Compound; Symmetry; Functional; Volume [Å³ per atom]
La4AgAuSn4; Cm, No. 8; DFT (PBEsol); 27.3